Computed values

HISS run on diamond cubic Si, complex of a substitutional platinum impurity and a fluorine interstitial defect, net spin 1 μB at charge 0 and 0 μB at charge -1, in a metastable form at charge 0 (remark: this method missed its lab check) finished: E(-/0) - E_VBM = 0.66 eV, E_CBM - E(-/0) = 0.76 eV
HSE06+D3(BJ) run on tungsten vacancy near the interface of h-BN on monolayer WSe2, 3.2 Å into the monolayer WSe2 from interface 2, at a site bonded to 6 Se (remark: one site in one model; shallow levels aren't counted; includes a wider rearrangement of the stack; the carrier is trapped on other atoms nearby) finished: charge state of lowest formation energy for EF at the WSe2 monolayer VBM = 0.00 e, stable charge state with the Fermi level at the conduction band minimum of monolayer WSe2 = -2 e